- MnFe2Pd [Immm], (010)-oriented surface: DFT (r2SCAN) work function φ 4.4 eV
- Sr2Sb [I4/mmm], (100) surface: r²SCAN+rVV10 work function φ 2.7 eV
- PtCdIn2 [Cmcm], (021)-oriented surface: DFT (r2SCAN) work function φ 3.9 eV
- Mo3Mn [P4/mmm], (110)-oriented surface: DFT (r2SCAN) work function φ 4.6 eV
- FeZn [P4/mmm], (101)-oriented surface: DFT (r2SCAN) work function φ 4.7 eV
- BiSb (bismuth antimonide) [Pmma], (011)-oriented surface: r²SCAN+D4 work function φ 4.3 eV
- ScIrZnGa [F-43m], (100)-oriented surface: DFT (r2SCAN) work function φ 3.5 eV
- MoMn2C2 [Cmcm], (130)-oriented surface: DFT (r2SCAN) work function φ 4.3 eV
- Ti2TaC3 [Pnma], (010)-oriented surface: DFT (r2SCAN) work function φ 3.9 eV
- LiHfPtAl [F-43m], (110)-oriented surface: DFT (r2SCAN) work function φ 3.2 eV
- BaIn2BiSb [R-3m], (01-15)-oriented surface: r²SCAN+rVV10 work function φ 3.4 eV
- Mn4GaGe [P4/nmm], (201)-oriented surface: DFT (r2SCAN) work function φ 4.0 eV